* Mg2Pt5Sn (Pbam): r²SCAN Pt 5d partial density of states at the Fermi level per eV per Pt atom 0.10, Sn 5s partial density of states at the Fermi level per eV per Sn atom 0.022, Sn 5p partial density of states at the Fermi level per eV per Sn atom 0.16
* Mn2CoB2 (P4/mbm): r²SCAN average net Bader charge per Mn atom 0.80 e, average net Bader charge per Co atom -0.01 e, average net Bader charge per B atom -0.79 e